Within rev-vdW-DF2, cubic palladium diselenide (+3% biaxial strain in (010), no Poisson relaxation) is found to have a density of states within about 0.4 eV of the Fermi level of 0.608 states/eV per atom, an energy relative to the unstrained cell of 19.41 meV/atom and a mean in-plane stress, positive in tension of 4.786 GPa.
Within PBE, Ga4Cr in No. 12 (biaxial ε∥ = +1%, (001) plane) is found to have a density of states within about 0.4 eV of the Fermi level of 0.493 states/eV per atom, a largest spin moment on one atom of 2.492 μB, an energy relative to the unstrained cell of 0.989 meV/atom and a mean in-plane stress, positive in tension of 1.040 GPa.
Within LDA, ordered In0.5Ga0.5Se in No. 130 is found to have a density of states within about 0.4 eV of the Fermi level of 0.146 states/eV per atom.
Within AM05, MoCr2O9 in No. 123 (pressure: 10 GPa) (remark: doubtful) is found to have a density of states within about 0.4 eV of the Fermi level of 0.441 states/eV per atom.